Computed values

compound, symmetry, functional, remark, alloy formation enthalpy from the Aem2 parent compounds AuHS and AuHSe [meV per atom]
Au4H4SeS3, "Cm, no. 8", rVV10, doubtful: the cell and its end members may not have kept one structure, 2.572